At the r2SCAN meta-GGA level, Zr₂SbP in #194 shows an electron-phonon resistivity at 300 K of 30.0 micro-ohm cm.

According to r2SCAN+U, Sr₂FeTaO₆ in #14 has a Sr rms displacement from equilibrium along a, ⟨u_a²⟩^(1/2), at 298 K of 0.082 angstrom, a r.m.s. amplitude of vibration of strontium parallel to the b axis at 298 K of 0.089 angstrom, a u_rms,∥c(Sr, 298 K) of 0.083 angstrom, a Fe rms displacement from equilibrium along a, ⟨u_a²⟩^(1/2), at 298 K of 0.061 angstrom, a r.m.s. amplitude of vibration of iron parallel to the b axis at 298 K of 0.061 angstrom and a u_rms,∥c(Fe, 298 K) of 0.061 angstrom.

At the r2SCAN+U level, rutile FeF2 in P42/mnm shows a vibrational Helmholtz energy A_vib at 50 K of 48 meV/atom, a vibrational Helmholtz energy A_vib at 100 K of 46 meV/atom, a vibrational Helmholtz energy A_vib at 200 K of 34 meV/atom, a vibrational Helmholtz energy A_vib at 298 K of 13 meV/atom, a vibrational Helmholtz energy A_vib at 600 K of -92 meV/atom and a vibrational Helmholtz energy A_vib at 1000 K of -288 meV/atom.

According to r2SCAN meta-GGA, iron digermanide in #140 has a slope of ω(P) for the highest-energy phonon of 4.7 cm-1/GPa, a Gruneisen parameter of the highest phonon mode of 1.83, a γ_min for phonon modes with ω ≥ 50 cm-1 of 1.02 and a bulk modulus of elasticity of 116 GPa.

According to r2SCAN+U, Rb₂Ni₂TeO₆ in #12 (at 300 K) has a cubic-to-harmonic force ratio in percent at classical thermal displacements of 15, a % of heat-carrying phonon scattering from 4ph processes of 8 and a tunnelling contribution as a percentage of thermal conductivity of 6.

According to r2SCAN+SOC, electrons in AgHgSbSe2 in P21/m (remark: The undoped crystal's own electrons and holes change the coefficient by 10 μV/K or more up to 10¹⁸ per cm³ at 300 K, up to 10¹⁹ at 600 K and up to 10²⁰ at 900 K, and the second set's often at heavier doping and lower temperature too. Those values hang on the gap, and on giving electrons and holes the same relaxation time. r2SCAN usually makes a gap too narrow. HSE06 gives these bands a gap of 0.33 eV) has a (S²σ/τ)_max at T = 300 K of 52 ×10¹⁰ W/(m K² s), a (S²σ/τ)_max at T = 600 K of 88 ×10¹⁰ W/(m K² s) and a (S²σ/τ)_max at T = 900 K of 110 ×10¹⁰ W/(m K² s).

According to PBEsol+SOC, Au₂InGa₂ in #194 has a TCR at 300 K of 0.35 % per K, a ρ(77 K) of 2.8 micro-ohm cm, an electrical resistivity ρ at 300 K of a 8 nm wire oriented along the most favourable of the three axes of 22 micro-ohm cm, a current-weighted MFP at 300 K of 9.7 nm, a Drude relaxation time at 300 K of 9.5 fs and a κ_el at 300 K from the Wiedemann–Franz relation of 53 W m-1 K-1.

At the r2SCAN meta-GGA level, PbSbO₂I in #63 shows a one-dimensional root-mean-square displacement of lead at 0 K of 3.8 pm and a one-dimensional root-mean-square displacement of lead at 300 K of 11.5 pm.

At the r2SCAN+rVV10 level, BaCaMgP₂ in #36 shows a calculated minimum direct band gap of 1.24 eV.

According to HSE06 hybrid DFT, mobile electrons in Ca₂Bi₂O₅ in #2 has a (S²σ/τ)_max at T = 300 K of 5.4 ×10¹⁰ W/(m K² s), a (S²σ/τ)_max at T = 600 K of 5.2 ×10¹⁰ W/(m K² s) and a (S²σ/τ)_max at T = 900 K of 4.7 ×10¹⁰ W/(m K² s).

At the r2SCAN meta-GGA level, Mg2SiO4 in P-3m1 (at 600 K) shows a median v_g of heat-carrying phonons along the direction of lowest κ of 2.5 km s⁻¹ and a median phonon lifetime (heat-carrying modes, minimum-κ direction) of 1.4 ps.

According to r2SCAN+SOC, mobile electrons in rock-salt strontium polonide has a Seebeck coefficient at 900 K and a carrier concentration of 1e+18 cm⁻³ of -620 uV/K, a Seebeck coefficient at 900 K and a carrier concentration of 1e+19 cm⁻³ of -425 uV/K, a Seebeck coefficient at 900 K and a carrier concentration of 1e+20 cm⁻³ of -233 uV/K and a Seebeck coefficient at 900 K and a carrier concentration of 1e+21 cm⁻³ of -82 uV/K.

According to r2SCAN+rVV10, AgIn4SbSe8 in R3m has a vibrational Helmholtz energy A_vib at 50 K of 21 meV/atom, a vibrational Helmholtz energy A_vib at 100 K of 15 meV/atom, a vibrational Helmholtz energy A_vib at 200 K of -12 meV/atom, a vibrational Helmholtz energy A_vib at 298 K of -51 meV/atom, a vibrational Helmholtz energy A_vib at 600 K of -213 meV/atom and a vibrational Helmholtz energy A_vib at 1000 K of -488 meV/atom.

According to r2SCAN+U, Ca₂BiMnO₆ in #36 (at 600 K) has a κ_ph ∥ a of 1.2 W m-1 K-1, a lattice thermal conductivity κ_l in the b direction of 0.72 W m-1 K-1 and a κ_L along c of 1.8 W m-1 K-1.

At the r2SCAN meta-GGA level, Cu2Cr3SnS8 in R-3m shows a u_rms,∥c(S, 298 K) of 0.080 angstrom and a √⟨u_⊥c²⟩ of S at 298 K of 0.080 angstrom.

According to HSE06+SOC, hole carriers in SrIr₂P₂ in #154 has a Seebeck coefficient at 300 K and a carrier concentration of 1e+18 cm⁻³ of 602 uV/K, a Seebeck coefficient at 300 K and a carrier concentration of 1e+19 cm⁻³ of 405 uV/K, a Seebeck coefficient at 300 K and a carrier concentration of 1e+20 cm⁻³ of 216 uV/K and a Seebeck coefficient at 300 K and a carrier concentration of 1e+21 cm⁻³ of 70 uV/K.